Simulation summary

Formula, Space group, Theory, Computed least direct gap [eV]
SnCd2SiN4, Pmn2_1, DFT-HSE06, 1.34
MgNa2GeO4, Pc, DFT-HSE06, 5.26